DFT results

According to DFT-r2SCAN, the Mössbauer signal from 197Au nuclei in BaMgAu2In (I-4m2, #119) has a quadrupole splitting (Au) of 2.09 mm/s, a field gradient Vzz (Au) of 18.7 ×10²¹ V/m² and a field gradient's asymmetry (Au) of 0.56.
At the r²SCAN+SOC level, holes in LuAl3C3 (P63/mmc, #194) (remark: The undoped crystal's own electrons and holes change the coefficient by 10 μV/K or more up to 10¹⁹ per cm³ at 600 K and up to 10²⁰ at 900 K, and the second set's often at heavier doping and lower temperature too. Those values, of which some even have their sign reversed, hang on the gap, and on giving electrons and holes the same relaxation time. r2SCAN usually makes a gap too narrow. HSE06 gives these bands a gap of 0.70 eV) shows a highest power factor over relaxation time (with a coefficient of at least 100 microvolt per K, 300 K) of 4.1 ×10¹⁰ W/(m K² s), a highest power factor over relaxation time (with a coefficient of at least 100 microvolt per K, 600 K) of 12 ×10¹⁰ W/(m K² s) and a highest power factor over relaxation time (with a coefficient of at least 100 microvolt per K, 900 K) of 31 ×10¹⁰ W/(m K² s).
According to HSE06+SOC, n-type conduction in Bi3AsSe3 (P21/m, #11) has a Seebeck coefficient at 900 K (doping 1e+18 per cm³) of -47 μV/K.
According to r²SCAN+rVV10 with HSE06 band edges, Se on Te's site in Bi3SbTe6 (R-3m) (site 3a at 0 0 0, in the growth that favours it most) has a formation energy with Fermi level in mid gap of 0.11 eV.
According to DFT-r2SCAN, the Mössbauer signal from 193Ir nuclei in Hf3Ir2PdAl3 (P-62m, #189) has a quadrupole splitting (Ir) of 7.01 mm/s, a field gradient Vzz (Ir) of 45.5 ×10²¹ V/m² and a field gradient's asymmetry (Ir) of 0.00.
According to r²SCAN+rVV10, LaAuSnS (R-3m, #166) has an elastic constant (C44) of 12.9 GPa.
According to DFT-r2SCAN, EuOsRhB2 (F222) has a field gradient Vzz (Os) of 34.3 ×10²¹ V/m², a field gradient's asymmetry (Os) of 0.15, a quadrupole coupling size (Os) of 713 MHz and a highest NQR line (Os) of 358 MHz.
At the DFT-r2SCAN level, NaCu2(SeO4)2(OH)2 (C2/m, #12) shows a hole mass (at 8° from the normal to the bc plane) of 2.5 m_e, a hole mass (along b) of 2.7 m_e and a hole mass (at 8° from c) of 7.4 m_e.